* thermal ALD of NiSi on Ni/Si-terminated NiSi(111) from Ni(acac)2, then SiH3Cl, doses: 10 Pa for 2 s then 100 Pa for 10 s, with 5 s purges, acac: acetylacetonate: a mean-field microkinetic model on RPBE//rev-vdW-DF2 (worse than guessing on published processes) (remark: this model missed its lab check; growth from the precursor alone may be false; the model has no sink for the precursor's carbon, so any that stays limits growth; some by-products' volatility is assumed; saturation is unsure, as dense layers rebuild the surface; no growth of NiSi; that may be false, as this functional puts deposition too far uphill) net GPC (Ni, 100 °C) 0.00 atoms/nm², net GPC (Si, 100 °C) 0.00 atoms/nm², net GPC (Ni, 200 °C) 0.00 atoms/nm², net GPC (Si, 200 °C) 0.00 atoms/nm², net GPC (Ni, 300 °C) 0.00 atoms/nm², net GPC (Si, 300 °C) 0.00 atoms/nm²
* thermal ALD of NiSi2 on Si-terminated NiSi2(111) from NiCp2, then SiH4, then H2, doses: 10 Pa for 2 s then 100 Pa for 10 s then 100 Pa for 10 s, with 5 s purges: a mean-field microkinetic model on optB88-vdW//rev-vdW-DF2 (worse than guessing on published processes) (remark: this model missed its lab check; growth from the precursor alone may be false; the model has no sink for the precursor's carbon, so any that stays limits growth; self-limited growth, off the film's composition, with solid C favoured) net GPC (Ni, 300 °C) 2.2 atoms/nm², net GPC (Si, 300 °C) 1.1 atoms/nm²
* thermal ALD of Ni2Si on Ni-terminated δ-Ni2Si(100) (axes b < a < c) from Ni(iPr-dad)2, then SiHCl3, then H2, doses: 10 Pa for 2 s then 100 Pa for 10 s then 100 Pa for 10 s, with 5 s purges, iPr-dad: 1,4-diisopropyl-1,4-diazabutadiene: a mean-field microkinetic model on RPBE//rev-vdW-DF2 (worse than guessing on published processes) (remark: this model missed its lab check; growth from the precursor alone may be false; the model has no sink for the precursor's carbon, so any that stays limits growth; some by-products' volatility is assumed; no growth of Ni2Si; that may be false, as this functional puts deposition too far uphill) net GPC (Ni, 100 °C) 0.00 atoms/nm², net GPC (Si, 100 °C) 0.00 atoms/nm², net GPC (Ni, 200 °C) 0.00 atoms/nm², net GPC (Si, 200 °C) 0.00 atoms/nm²